KHfTiN3 [Cmcm]
functional: HSE06
net magnetic moment μ: 0.00 μB per atom

SrBeAsH [P3m1]
functional: r2SCAN
net magnetic moment μ: 0.00 μB per atom